Compound	Space group	Theory	Result
trigonal Cr3ReO8	#164	hybrid DFT (HSE06)	calculated E_g (direct) 1.04 eV; D_calc 6.43 g/cm3; energy above the convex hull of competing phases 161 meV per atom
tetragonal Ba4As2Te	#122	hybrid DFT (HSE06)	calculated E_g (direct) 1.76 eV